[a mean-field microkinetic model on RPBE//rev-vdW-DF2 (worse than guessing on published processes)] thermal AB cycle for Ir ALD on Ir(211) (A: (MeCp)Ir(chd), B: N2H4), doses: 10 Pa for 2 s then 100 Pa for 10 s, with 5 s purges, chd: 1,3-cyclohexadiene (remark: this model missed its lab check; every site acts as a step edge in the model; the precursor already loosens a ligand as it lands; the model has no sink for the precursor's carbon, so any that stays limits growth; self-limited growth): net per-cycle Ir growth at 300 °C = 4.0 atoms/nm², net per-cycle Ir growth at 400 °C = 2.2 atoms/nm²